Calculated properties

At the r2SCAN on HSE06 geometries level, the Sc_Al-H_i complex in 2H-AlN (charge 0, spin 1/2, about Cs symmetry, nucleus: N with 3 Al at 1.87 to 1.88 Å, 1 Sc at 2.11 Å and 1 H at 2.15 Å, 2.15 Å from the atom with the most spin) (remark: this charge is never the stable one) shows a ¹⁴N quadrupole coupling constant e²qQ/h of -0.72 MHz and an integrated spin magnetization in the atom's Voronoi volume of 0.067 electrons.
At the r2SCAN on HSE06 geometries level, the Al_B-Si_B complex in hexagonal BN (at the measured lattice, charge 0, spin 1/2, about C1 symmetry, nucleus: N with 3 B at 1.44 to 1.45 Å, 3.12 Å from the atom with the most spin) shows a ¹⁴N quadrupole coupling constant e²qQ/h of -0.07 MHz and an integrated spin magnetization in the atom's Voronoi volume of 0.058 electrons.